Formula & System & Method & Remark & Intensity-weighted average harmonic wavenumber [cm^-1] & Anharmonic wavenumber estimated from a Morse potential [cm^-1] & Harmonic band position after H → D exchange [cm^-1] \\
\hline
4H-SiC(0001) with one Si–H bond at every outermost Si atom & band of the Si-H stretch of SiH bonded to three C (4 modes per cell) at the reacting site after the step Si-H* + Hf(NMe2)4 → Si-Hf(NMe2)3* + HNMe2, slab model with a cell area of 1.0 nm² & r²SCAN+rVV10 & the product may have lower forms & 2148 & 2072 & 1543 \\